Al10InZn (space group C2/m, monoclinic) / M06-SX / calculated band gap: 0.0 eV
MoW2NbTa2 (space group I4mm, tetragonal) / N12 / calculated band gap: 0.0 eV
Ta3Hf2, film with its surfaces parallel to the (001) planes, approximately 9 Å thick, {433} in cubic notation, with zirconium replacing the outermost hafnium / HSE06 / calculated band gap: 0.0 eV
HfZrCo2Zn (space group Imm2) / WC / calculated band gap: 0.0 eV
GaPdMg, film with its surfaces parallel to the (10-10) planes, film thickness ~8 Å, plane indexed on the ordered lattice, Al replacing the outermost Ga atoms / MS0 / calculated band gap: 0.0 eV
Al3Mn4Ta (space group P4/mmm, tetragonal) / HSE06 / calculated band gap: 0.0 eV
Pt3Ba (space group R-3m, rhombohedral), (10-10) surface plane, film thickness 6.6 Å / HSE06 / calculated band gap: 0.0 eV
CuNi2 (space group C2/c, monoclinic), (001) surface plane, film thickness 10.1 Å / HSEsol / calculated band gap: 0.0 eV